Computed values

Formula, Symmetry, System, Method, Surface energy per unit area [J m⁻²]
TbCuSeS, P2₁/c, (111̄) surface, r2SCAN meta-GGA, 0.6
Ti₃O, Pmma, (201) surface, r2SCAN meta-GGA, 2.4
RuIr2Zn9, P63/mmc, (10-10) surface, r2SCAN meta-GGA, 1.2
ZrFe3, R-3m, (01-18) surface, r2SCAN meta-GGA, 2.3